MACE-MPA-0 (machine-learned potential) predicts that the lead hafnium tantalum oxide Pb₂HfTaO₆ (space group P4/mmm) has a B_0 of 168 GPa.